Simulation summary

According to LDA, perovskite-structured PbTiO3 (epitaxial (001) film, -3% in-plane biaxial strain, P4mm symmetry, axes a_pc ≤ b_pc) (remark: not checked against measurements; functionals give different forms of the perovskite cell; the cell is polar, so this may be a frozen ferroelectric's response) has a polarization estimated from nominal ionic charges of 63.5 μC/cm2.
According to r²SCAN+rVV10, perovskite CaTiO3 with 1 La for Ca and 1 Al for Ti in 8 formula units (one quasi-random cell, stress-free, space group P1, pseudocubic axes a ≤ b ≤ c) (remark: not checked against measurements; the cell is polar, so this may be a frozen ferroelectric's response; includes local shifts around the defects) has a polarization estimated from nominal ionic charges of 1.9 μC/cm2.
According to PBEsol, rutile TiO2 with 2 Ga for Ti and 1 O vacancy in 8 formula units (lowest arrangement found, (101) film clamped to the lattice of SnO2, space group P1, the ideal rutile cell's axes) (remark: not checked against measurements; for one orientation of the dopants; the cell is polar, so this may be a frozen ferroelectric's response; undoped rutile TiO2 comes out much too soft; includes local shifts around the defects) has a polarization estimated from nominal ionic charges of 24.9 μC/cm2.
According to PBEsol, perovskite-structured SrTiO3 ((001) film clamped to the lattice of BaSnO3, space group Ima2, pseudocubic axes a ≤ b) (remark: not checked against measurements; the cell is polar, so this may be a frozen ferroelectric's response; omits the quantum motion that keeps real SrTiO3 non-polar) has a polarization estimated from nominal ionic charges of 45.8 μC/cm2.
At the PBEsol level, anatase TiO2 co-doped with 1 Gd substituting for Ti and 1 interstitial H per 8 formula units (lowest-energy configuration found, zero stress, space group P1, axes of the ideal anatase cell with a ≤ b) (remark: not checked against measurements; the cell is polar, so this may be a frozen ferroelectric's response; includes local shifts around the defects) shows a polarization estimated from nominal ionic charges of 5.9 μC/cm2.
According to LDA, perovskite SrTiO3 with 1 La and 1 Na both substituting for Sr per 8 formula units (most favorable arrangement found, cell and ions relaxed, space group P-4m2, referred to pseudo-cubic axes a ≤ b ≤ c) (remark: not checked against measurements; functionals disagree on whether it's polar; omits the quantum motion that keeps real SrTiO3 non-polar; includes local shifts around the defects) has a polarization estimated from nominal ionic charges of 0.0 μC/cm2.
At the PBEsol level, rutile TiO2 with 1 Ca for Ti and 1 O vacancy in 12 formula units (lowest arrangement found, stress-free, space group P1, the ideal rutile cell's axes a ≤ b) (remark: not checked against measurements; the rutile cell is partly reconstructed; the rutile cell can't hold a distortion that may lower it; functionals disagree on whether it's polar; the cell is polar, so this may be a frozen ferroelectric's response; undoped rutile TiO2 comes out much too soft; includes local shifts around the defects) shows a polarization estimated from nominal ionic charges of 19.4 μC/cm2.
According to LDA, anatase TiO2 with 2 Lu for Ti and 1 O vacancy in 16 formula units (lowest arrangement found, stress-free, space group Pm, the ideal anatase cell's axes a ≤ b) (remark: not checked against measurements; functionals disagree on whether it's polar; the cell is polar, so this may be a frozen ferroelectric's response; includes local shifts around the defects) has a polarization estimated from nominal ionic charges of 1.2 μC/cm2.